First-principles data

[r2SCAN] Bi2CaHg2Na2 (space group #166), (0001) biaxial strain, ε = -1%: electronic DOS in a window of about ±0.2 eV centered on the Fermi energy = 0.336 states/eV per atom, E(ε) − E(0) = 1.243 meV atom⁻¹, average in-plane normal stress (+ tensile, − compressive) = -0.631 GPa
[LDA (VWN)] Al3Si2Y2 (space group #12), (100) biaxial strain, ε = -3.6%: electronic DOS in a window of about ±0.2 eV centered on the Fermi energy = 0.299 states/eV per atom
[PBEsol+SOC] CrMoN2 (space group #123): electronic DOS in a window of about ±0.2 eV centered on the Fermi energy = 0.743 states/eV per atom, maximum site-projected spin moment = 2.270 Bohr magnetons, largest magnitude of the atomic orbital moment μ_L = 0.036 Bohr magnetons
[WC] MoPbV2 (space group #40): electronic DOS in a window of about ±0.2 eV centered on the Fermi energy = 0.589 states/eV per atom
[rev-vdW-DF2] AsBGa4N4 (space group #160): electronic DOS in a window of about ±0.2 eV centered on the Fermi energy = 0.129 states/eV per atom
[PBEsol] AuCuIn2Ni2 (space group #65), in the unit cell of PdNi2AuIn2: electronic DOS in a window of about ±0.2 eV centered on the Fermi energy = 0.597 states/eV per atom
[r2SCAN+D4] Ga2S2Te (space group #166): electronic DOS in a window of about ±0.2 eV centered on the Fermi energy = 0.216 states/eV per atom
[PBEsol] BCeCu3 (space group #221), in the unit cell of CeRh3B (remark: doubtful): electronic DOS in a window of about ±0.2 eV centered on the Fermi energy = 2.071 states/eV per atom, maximum site-projected spin moment = 0.870 Bohr magnetons
[vdW-DF2] Cu2Ni2Ru (space group #44): electronic DOS in a window of about ±0.2 eV centered on the Fermi energy = 1.126 states/eV per atom
[AM05] B4CoCuFe2 (space group #44): electronic DOS in a window of about ±0.2 eV centered on the Fermi energy = 0.529 states/eV per atom, spin polarization near the Fermi level = -41.11 %, maximum site-projected spin moment = 0.832 Bohr magnetons
[PBEsol+SOC] B2 MnNi, +2% strain along the [001] axis, no transverse cell relaxation: electronic DOS in a window of about ±0.2 eV centered on the Fermi energy = 0.748 states/eV per atom, maximum site-projected spin moment = 3.451 Bohr magnetons, largest magnitude of the atomic orbital moment μ_L = 0.049 Bohr magnetons
[r2SCAN+SOC] CaIn2Li2Y (space group #164): electronic DOS in a window of about ±0.2 eV centered on the Fermi energy = 0.584 states/eV per atom
[WC] Pt7Cu (space group Fm-3m): electronic DOS in a window of about ±0.2 eV centered on the Fermi energy = 1.218 states/eV per atom
[PBEsol] HfMo2N2Ti (space group #6): electronic DOS in a window of about ±0.2 eV centered on the Fermi energy = 0.445 states/eV per atom
[PBEsol] IrPd (space group #141), in the unit cell of IrNi: electronic DOS in a window of about ±0.2 eV centered on the Fermi energy = 0.852 states/eV per atom, average Fermi velocity = 5.036 10⁵ m/s, G_H = 230.8 GPa, Hill-averaged Young's modulus = 613.1 GPa, C11 = 805.3 GPa, C12 = 535.2 GPa
[optB88-vdW] Ni2In-type MnFeGe (space group P63/mmc), +3% uniaxial strain along [1-100]: electronic DOS in a window of about ±0.2 eV centered on the Fermi energy = 0.820 states/eV per atom, spin polarization near the Fermi level = -24.79 %, maximum site-projected spin moment = 2.649 Bohr magnetons
[HSE06] SiSrZn (space group #187): electronic DOS in a window of about ±0.2 eV centered on the Fermi energy = 0.249 states/eV per atom, average Fermi velocity = 4.237 10⁵ m/s
[r2SCAN] Ag5HgZn2 (space group #139) (remark: doubtful: the k-mesh, or the interpolation on it, may be too coarse): electronic DOS in a window of about ±0.2 eV centered on the Fermi energy = 0.277 states/eV per atom
[LDA] Al3InSb4 (space group #69): electronic DOS in a window of about ±0.2 eV centered on the Fermi energy = 0.562 states/eV per atom
[revTPSS] AgHfMgY (space group #99), in the unit cell of MgHfZrAg: electronic DOS in a window of about ±0.2 eV centered on the Fermi energy = 1.067 states/eV per atom, average Fermi velocity = 2.749 10⁵ m/s
[PBEsol] Ti2Rh (space group I4/mmm), +3% uniaxial strain along [001]: electronic DOS in a window of about ±0.2 eV centered on the Fermi energy = 0.456 states/eV per atom, average Fermi velocity = 4.296 10⁵ m/s, E(ε) − E(0) = 6.816 meV atom⁻¹, uniaxial tensile stress (negative in compression) = 4.837 GPa
[PBEsol] Ag2Ni5Sn (space group #139), in the unit cell of Ni5Cu2Sn: electronic DOS in a window of about ±0.2 eV centered on the Fermi energy = 0.876 states/eV per atom
[MS-B86bl] FeB-type BTi: electronic DOS in a window of about ±0.2 eV centered on the Fermi energy = 0.471 states/eV per atom
[r2SCAN+rVV10] AuPd2Te6 (space group #162), ε_biax = +2.4% in the (0001) plane, all other strains zero: electronic DOS in a window of about ±0.2 eV centered on the Fermi energy = 0.518 states/eV per atom, E(ε) − E(0) = 14.72 meV atom⁻¹, average in-plane normal stress (+ tensile, − compressive) = 3.757 GPa
[rev-vdW-DF2] SnTe2 (space group #186), +3% strain along the [0001] axis, no transverse cell relaxation: electronic DOS in a window of about ±0.2 eV centered on the Fermi energy = 0.593 states/eV per atom, E(ε) − E(0) = 4.716 meV atom⁻¹, uniaxial tensile stress (negative in compression) = 1.481 GPa
[SOGGA] Fe7Mn3 (space group #156): electronic DOS in a window of about ±0.2 eV centered on the Fermi energy = 1.230 states/eV per atom
[TM] CsCl-type HfRh: electronic DOS in a window of about ±0.2 eV centered on the Fermi energy = 0.915 states/eV per atom, average Fermi velocity = 5.552 10⁵ m/s
[r2SCAN+rVV10] ZrGaAl2 (space group P4/mmm): electronic DOS in a window of about ±0.2 eV centered on the Fermi energy = 0.437 states/eV per atom, average Fermi velocity = 7.197 10⁵ m/s
[HSE06] Au6LaSi2 (space group #123), (001) biaxial strain, ε = -0.8%: electronic DOS in a window of about ±0.2 eV centered on the Fermi energy = 0.313 states/eV per atom, E(ε) − E(0) = 0.312 meV atom⁻¹, average in-plane normal stress (+ tensile, − compressive) = -0.346 GPa
[r2SCAN] AsFe (space group #109): electronic DOS in a window of about ±0.2 eV centered on the Fermi energy = 0.761 states/eV per atom, average Fermi velocity = 3.185 10⁵ m/s, spin polarization near the Fermi level = -35.22 %, maximum site-projected spin moment = 2.522 Bohr magnetons [expt.: AsFe (MnP type): ordered moment 0.5 μB (for Fe, helical magnetic structure)]
[r2SCAN] GePdTi (space group #187): electronic DOS in a window of about ±0.2 eV centered on the Fermi energy = 0.449 states/eV per atom, average Fermi velocity = 4.076 10⁵ m/s, G_H = 62.88 GPa, Hill-averaged Young's modulus = 166.9 GPa, total energy with respect to the Pnma structure = 85.62 meV atom⁻¹, Voigt-Reuss-Hill Poisson ratio ν_VRH = 0.327
[LDA] BaO3V (space group #221), -1.5% [111] uniaxial strain: electronic DOS in a window of about ±0.2 eV centered on the Fermi energy = 0.328 states/eV per atom